Calculated properties

sapphire (aluminium oxide), chlorine substitutional on oxygen (ClO), net spin moment: 1 μB for charge 0, 0 μB for charge -1 by DD-r2SCAN (remark: one charge is never the lowest (negative U); such values missed their lab check) => relaxation energy (charge 0, from the geometry of charge -1) 2.00 eV, Huang Rhys factor (charge 0, from the geometry of charge -1) 33, effective phonon energy (charge 0, along the 0/-1 configuration coordinate) 54 meV, relaxation energy (charge -1, from the geometry of charge 0) 1.78 eV, Huang Rhys factor (charge -1, from the geometry of charge 0) 27, effective phonon energy (charge -1, along the 0/-1 configuration coordinate) 59 meV
4H-carborundum, chlorine substitutional on carbon neighboring a carbon-on-silicon antisite (ClC–CSi), on a hexagonal C lattice site and a quasi-cubic Si lattice site, total spin moment 0 μB in the +1 charge state and 1 μB in the 0 charge state by DFT-r2SCAN (remark: depends on the cell's size; such values missed their lab check) => relaxation energy (charge +1, from the geometry of charge 0) 0.72 eV, Huang Rhys factor (charge +1, from the geometry of charge 0) 13, effective phonon energy (charge +1, along the +1/0 configuration coordinate) 51 meV, effective phonon energy (charge 0, along the +1/0 configuration coordinate) 46 meV, emission width at 0 K (hole capture at charge 0) 0.46 eV
gallium(III) nitride, tantalum interstitial (Ta$_{i}$), spin state with total moment 1 μB for defect charge +4 and 0 μB for defect charge +3, metastable form of the defect at charge +3 by DFT-r2SCAN (remark: the same atoms are lower as another defect; such values missed their lab check) => relaxation energy (charge +4, from the geometry of charge +3) 1.43 eV, Huang Rhys factor (charge +4, from the geometry of charge +3) 67, effective phonon energy (charge +4, along the +4/+3 configuration coordinate) 20 meV, relaxation energy (charge +3, from the geometry of charge +4) 1.04 eV, Huang Rhys factor (charge +3, from the geometry of charge +4) 59, effective phonon energy (charge +3, along the +4/+3 configuration coordinate) 16 meV
elemental silicon, carbon interstitial neighboring aluminum on a lattice site (C$_{i}$–Al$_{Si}$), spin state with total moment 0 μB for defect charge +1 and 1 μB for defect charge 0, metastable form of the defect at charge 0 by DFT-r2SCAN (remark: it has rearranged away from the named sites; the same atoms are lower as another defect; such values missed their lab check) => relaxation energy (charge +1, from the geometry of charge 0) 0.04 eV, Huang Rhys factor (charge +1, from the geometry of charge 0) 1.6, effective phonon energy (charge +1, along the +1/0 configuration coordinate) 25 meV, relaxation energy (charge 0, from the geometry of charge +1) 0.04 eV, Huang Rhys factor (charge 0, from the geometry of charge +1) 1.7, effective phonon energy (charge 0, along the +1/0 configuration coordinate) 26 meV
A-lanthanum(III) oxide, carbon substitutional on oxygen (CO), spin state with total moment 1 μB for defect charge +1 and 2 μB for defect charge 0, metastable form of the defect at charge 0 by DFT-r2SCAN (remark: one charge is never the lowest (negative U); such values missed their lab check) => relaxation energy (charge +1, from the geometry of charge 0) 1.08 eV, Huang Rhys factor (charge +1, from the geometry of charge 0) 45, effective phonon energy (charge +1, along the +1/0 configuration coordinate) 19 meV, effective phonon energy (charge 0, along the +1/0 configuration coordinate) 19 meV
C [Fd-3m], Mg on C's site next to interstitial H, net spin 1 μB at charge 0 and 0 μB at charge -1 by DD-r2SCAN (remark: such values missed their lab check) => relaxation energy (charge 0, from the geometry of charge -1) 0.18 eV, Huang Rhys factor (charge 0, from the geometry of charge -1) 2.4, effective phonon energy (charge 0, along the 0/-1 configuration coordinate) 75 meV, relaxation energy (charge -1, from the geometry of charge 0) 0.20 eV, Huang Rhys factor (charge -1, from the geometry of charge 0) 2.6, effective phonon energy (charge -1, along the 0/-1 configuration coordinate) 77 meV
tetragonal strontium titanium oxide, cobalt substitutional on titanium (CoTi), spin state with total moment 1 μB for defect charge 0 and 2 μB for defect charge -1, metastable form of the defect at charge -1 by DFT-r2SCAN (remark: the spin is unsure; a lower electronic state was found; depends on the cell's size; may include a distortion of the host itself; such values missed their lab check) => relaxation energy (charge 0, from the geometry of charge -1) 0.91 eV, Huang Rhys factor (charge 0, from the geometry of charge -1) 22, effective phonon energy (charge 0, along the 0/-1 configuration coordinate) 32 meV, relaxation energy (charge -1, from the geometry of charge 0) 0.96 eV, Huang Rhys factor (charge -1, from the geometry of charge 0) 22, effective phonon energy (charge -1, along the 0/-1 configuration coordinate) 35 meV
rutile germanium oxide [P4$_{2}$/mnm], cobalt substitutional on germanium (CoGe), spin state with total moment 0 μB for defect charge -1 and 1 μB for defect charge -2, metastable form of the defect at charge -2 by DD-r2SCAN (remark: a lower electronic state was found; such values missed their lab check) => relaxation energy (charge -1, from the geometry of charge -2) 1.22 eV, Huang Rhys factor (charge -1, from the geometry of charge -2) 17, effective phonon energy (charge -1, along the -1/-2 configuration coordinate) 69 meV, relaxation energy (charge -2, from the geometry of charge -1) 1.22 eV, Huang Rhys factor (charge -2, from the geometry of charge -1) 17, effective phonon energy (charge -2, along the -1/-2 configuration coordinate) 65 meV
monoclinic hafnium dioxide [P2$_{1}$/c], hydrogen interstitial neighboring an yttrium substitutional on hafnium (H$_{i}$–Y$_{Hf}$), spin state with total moment 1 μB for defect charge -1 and 0 μB for defect charge -2, metastable form of the defect at charge -2 by HISS (remark: one charge is never the lowest (negative U); a lower electronic state was found; the pair isn't bound at some charges; such values missed their lab check) => relaxation energy (charge -1, from the geometry of charge -2) 0.90 eV, Huang Rhys factor (charge -1, from the geometry of charge -2) 25, effective phonon energy (charge -1, along the -1/-2 configuration coordinate) 28 meV, relaxation energy (charge -2, from the geometry of charge -1) 0.68 eV, Huang Rhys factor (charge -2, from the geometry of charge -1) 18, effective phonon energy (charge -2, along the -1/-2 configuration coordinate) 28 meV
hafnium zirconate [Pc], hydrogen interstitial neighboring a fluorine substitutional on oxygen (H$_{i}$–F$_{O}$), O site, CN = 1 Hf + 2 Zr, ⟨d⟩ = 2.11 Å, M = 1 μB (q = +1) and 0 μB (q = 0), metastable geometry for q = 0 by DFT-HSE06 (remark: one charge is never the lowest (negative U); from an extrapolated curve; such values missed their lab check) => relaxation energy (charge 0, from the geometry of charge +1) 1.16 eV, Huang Rhys factor (charge 0, from the geometry of charge +1) 39
beta-trisilicon tetranitride, phosphorus substitutional on silicon neighboring a germanium substitutional on silicon (PSi–GeSi), spin state with total moment 0 μB for defect charge -1 and 1 μB for defect charge -2, metastable form of the defect at charge -2 by DD-r2SCAN (remark: it has rearranged away from the named sites; one charge is never the lowest (negative U); such values missed their lab check) => relaxation energy (charge -1, from the geometry of charge -2) 1.62 eV, Huang Rhys factor (charge -1, from the geometry of charge -2) 36, effective phonon energy (charge -1, along the -1/-2 configuration coordinate) 41 meV, relaxation energy (charge -2, from the geometry of charge -1) 1.25 eV, Huang Rhys factor (charge -2, from the geometry of charge -1) 28, effective phonon energy (charge -2, along the -1/-2 configuration coordinate) 40 meV
fluorite calcium difluoride, yttrium substitutional on calcium (YCa), spin state with total moment 1 μB for defect charge 0 and 0 μB for defect charge -1, metastable form of the defect at charge 0 by HISS (remark: one charge is never the lowest (negative U); such values missed their lab check) => relaxation energy (charge 0, from the geometry of charge -1) 1.46 eV, Huang Rhys factor (charge 0, from the geometry of charge -1) 38, effective phonon energy (charge 0, along the 0/-1 configuration coordinate) 31 meV, relaxation energy (charge -1, from the geometry of charge 0) 1.41 eV, Huang Rhys factor (charge -1, from the geometry of charge 0) 36, effective phonon energy (charge -1, along the 0/-1 configuration coordinate) 33 meV
bixbyite indium sesquioxide [Ia$\bar{3}$], oxygen–indium divacancy (VO–VIn), In site, CN = 6 (O), d$_{avg}$ = 2.19 Å, M = 1 μB (q = +2), 0 μB (q = +1) by DD-r2SCAN (remark: one charge is never the lowest (negative U); such values missed their lab check) => relaxation energy (charge +2, from the geometry of charge +1) 1.49 eV, Huang Rhys factor (charge +2, from the geometry of charge +1) 42, effective phonon energy (charge +2, along the +2/+1 configuration coordinate) 33 meV, relaxation energy (charge +1, from the geometry of charge +2) 1.53 eV, Huang Rhys factor (charge +1, from the geometry of charge +2) 45, effective phonon energy (charge +1, along the +2/+1 configuration coordinate) 31 meV
cubic yttrium(III) oxide, silicon substitutional on yttrium (SiY), Y site, CN = 6 (O), d$_{avg}$ = 2.28 Å, M = 1 μB (q = +2), 0 μB (q = +1) by DFT-HSE06 (remark: such values missed their lab check) => relaxation energy (charge +2, from the geometry of charge +1) 1.05 eV, Huang Rhys factor (charge +2, from the geometry of charge +1) 28, effective phonon energy (charge +2, along the +2/+1 configuration coordinate) 31 meV, relaxation energy (charge +1, from the geometry of charge +2) 1.31 eV, Huang Rhys factor (charge +1, from the geometry of charge +2) 33, effective phonon energy (charge +1, along the +2/+1 configuration coordinate) 35 meV
gallium(III) phosphide, rhenium substitutional on gallium (ReGa), net spin moment: 0 μB for charge 0, 1 μB for charge -1 by HISS (remark: such values missed their lab check) => relaxation energy (charge 0, from the geometry of charge -1) 0.18 eV, Huang Rhys factor (charge 0, from the geometry of charge -1) 9.4, effective phonon energy (charge 0, along the 0/-1 configuration coordinate) 18 meV, relaxation energy (charge -1, from the geometry of charge 0) 0.17 eV, Huang Rhys factor (charge -1, from the geometry of charge 0) 9.2, effective phonon energy (charge -1, along the 0/-1 configuration coordinate) 17 meV
zinc-blende GaAs [F-43m], B on Ga's site next to a vacancy of As, net spin 1 μB at charge 0 and 0 μB at charge -1, in a metastable form at charge 0 by DFT-r2SCAN (remark: the same atoms are lower as another defect; a lower electronic state was found; the pair isn't bound at some charges; such values missed their lab check) => relaxation energy (charge 0, from the geometry of charge -1) 0.32 eV, relaxation energy (charge -1, from the geometry of charge 0) 0.46 eV
MgO [Fm-3m], N on O's site, net spin 0 μB at charge +3 and 1 μB at charge +2 by DD-r2SCAN (remark: it has rearranged away from the named sites; a lower electronic state was found; one charge is never the lowest (negative U); such values missed their lab check) => relaxation energy (charge +3, from the geometry of charge +2) 2.53 eV, relaxation energy (charge +2, from the geometry of charge +3) 4.94 eV
aluminium nitride, nitrogen interstitial (N$_{i}$), net spin moment: 2 μB for charge +1, 1 μB for charge 0 by DFT-HSE06 (remark: such values missed their lab check) => relaxation energy (charge +1, from the geometry of charge 0) 1.32 eV, Huang Rhys factor (charge +1, from the geometry of charge 0) 27, effective phonon energy (charge +1, along the +1/0 configuration coordinate) 45 meV, relaxation energy (charge 0, from the geometry of charge +1) 1.22 eV, Huang Rhys factor (charge 0, from the geometry of charge +1) 21, effective phonon energy (charge 0, along the +1/0 configuration coordinate) 52 meV
baddeleyite (zirconium oxide), palladium substitutional on zirconium (PdZr), spin state with total moment 2 μB for defect charge +2 and 1 μB for defect charge +1, metastable form of the defect at charge +2 by HISS (remark: the same atoms are lower as another defect; from an extrapolated curve; such values missed their lab check) => relaxation energy (charge +2, from the geometry of charge +1) 1.29 eV, Huang Rhys factor (charge +2, from the geometry of charge +1) 33
cubic BAs [F-43m], interstitial Ar by r2SCAN with HSE06 band edges (remark: the carriers may be the host's own; a lower state may be missing; not converged with the cell's size; unreliable, as a larger cell changes the relaxation energy greatly) => relaxation energy (electron capture at charge +1) 0.26 eV, mean phonon energy (electron capture at charge +1) 43 meV
rutile titania, gold substitutional on titanium (AuTi), net moment 1 μB in the 0 state and 0 μB in the -1 state, metastable atomic configuration in the 0 and -1 states by DFT-HSE06 (remark: one charge is never the lowest (negative U); depends on the cell's size; a lower state was found; such values missed their lab check) => relaxation energy (charge 0, from the geometry of charge -1) 1.06 eV, Huang Rhys factor (charge 0, from the geometry of charge -1) 31, effective phonon energy (charge 0, along the 0/-1 configuration coordinate) 28 meV, relaxation energy (charge -1, from the geometry of charge 0) 1.10 eV, Huang Rhys factor (charge -1, from the geometry of charge 0) 34, effective phonon energy (charge -1, along the 0/-1 configuration coordinate) 27 meV
hafnon (hafnium orthosilicate), nitrogen substitutional on oxygen (NO), spin state with total moment 1 μB for defect charge +2 and 0 μB for defect charge +1, metastable form of the defect at charge +2 by HISS (remark: one charge is never the lowest (negative U); the same atoms are lower as another defect; the spin is unsure; such values missed their lab check) => relaxation energy (charge +2, from the geometry of charge +1) 1.54 eV, Huang Rhys factor (charge +2, from the geometry of charge +1) 36, effective phonon energy (charge +2, along the +2/+1 configuration coordinate) 38 meV, relaxation energy (charge +1, from the geometry of charge +2) 1.61 eV, Huang Rhys factor (charge +1, from the geometry of charge +2) 35, effective phonon energy (charge +1, along the +2/+1 configuration coordinate) 41 meV
Si2N2O [Cmc21], P on Si's site, net spin 0 μB at charge -1 and 1 μB at charge -2 by DD-r2SCAN (remark: it has rearranged away from the named sites; one charge is never the lowest (negative U); such values missed their lab check) => relaxation energy (charge -1, from the geometry of charge -2) 2.63 eV
rhombohedral perovskite lanthanum aluminum oxide, lanthanum vacancy (VLa), net spin moment: 4 μB for charge +1, 3 μB for charge 0 by HISS (remark: the spin is unsure; from an extrapolated curve; such values missed their lab check) => relaxation energy (charge +1, from the geometry of charge 0) 1.25 eV, Huang Rhys factor (charge +1, from the geometry of charge 0) 37
low quartz (silicon dioxide), oxygen vacancy neighboring a carbon substitutional on oxygen (VO–CO), spin state with total moment 1 μB for defect charge +3 and 0 μB for defect charge +2, metastable form of the defect at charge +2 by HISS (remark: one charge is never the lowest (negative U); a lower electronic state was found; the pair isn't bound at some charges; an unsure charge correction; such values missed their lab check) => relaxation energy (charge +3, from the geometry of charge +2) 2.60 eV, relaxation energy (charge +2, from the geometry of charge +3) 2.14 eV
tetragonal GeSi$_{3}$ [P$\bar{4}$m2], yttrium substitutional on silicon (YSi), ordered alloy, Wyckoff 2g, site coordination 2 Si + 2 Ge, d$_{avg}$ = 2.38 Å by r2SCAN with HSE06 band edges (remark: a charge may not be stable; unreliable, as a larger cell changes the relaxation energy greatly; this method missed its lab check on levels) => relaxation energy (electron capture at charge 0) 0.59 eV
tetragonal GaAlSb$_{2}$ [P$\bar{4}$m2], nickel substitutional on aluminum (NiAl), chemically ordered alloy by DFT-HSE06 (remark: may be too deep; a charge may not be stable; unreliable, as a larger cell changes the relaxation energy greatly; this method missed its lab check on levels) => relaxation energy (hole capture at charge -2) 0.09 eV, mean phonon energy (hole capture at charge -2) 21 meV
rutile SnO2 [P42/mnm], Ca on Sn's site, net spin 2 μB at charge +2 and 3 μB at charge +1, in a metastable form at charge +2 by DD-r2SCAN (remark: may be a broken-symmetry spin state; the spin is unsure; from an extrapolated curve; such values missed their lab check) => relaxation energy (charge +2, from the geometry of charge +1) 1.20 eV, Huang Rhys factor (charge +2, from the geometry of charge +1) 37
beta-gallia [C2/m], phosphorus substitutional on oxygen (PO), on the O site with 4 Ga neighbours at a mean 2.01 Å, and after taking an electron on the O site with 3 Ga neighbours at a mean 1.87 Å, net spin 0 μB at charge +7 and 1 μB at charge +6 by HISS (remark: it has rearranged away from the named sites; the same atoms are lower as another defect; one charge is never the lowest (negative U); an unsure charge correction; from an extrapolated curve; such values missed their lab check) => relaxation energy (charge +6, from the geometry of charge +7) 2.88 eV
zinc(II) oxide, zinc vacancy neighboring a nitrogen substitutional on oxygen (VZn–NO), net spin moment: 2 μB for charge -1, 1 μB for charge -2 by DFT-HSE06 (remark: one charge is never the lowest (negative U); such values missed their lab check) => relaxation energy (charge -1, from the geometry of charge -2) 0.67 eV, Huang Rhys factor (charge -1, from the geometry of charge -2) 22, effective phonon energy (charge -1, along the -1/-2 configuration coordinate) 24 meV, relaxation energy (charge -2, from the geometry of charge -1) 0.91 eV, Huang Rhys factor (charge -2, from the geometry of charge -1) 25, effective phonon energy (charge -2, along the -1/-2 configuration coordinate) 32 meV
zinc-blende SiGe [F-43m], Ir on Si's site, an ordered alloy, net spin 1 μB at charge 0 and 0 μB at charge -1 by HISS (remark: the same atoms are lower as another defect; the spin is unsure; such values missed their lab check) => relaxation energy (charge 0, from the geometry of charge -1) 0.21 eV, Huang Rhys factor (charge 0, from the geometry of charge -1) 16, effective phonon energy (charge 0, along the 0/-1 configuration coordinate) 13 meV, relaxation energy (charge -1, from the geometry of charge 0) 0.19 eV, Huang Rhys factor (charge -1, from the geometry of charge 0) 15, effective phonon energy (charge -1, along the 0/-1 configuration coordinate) 13 meV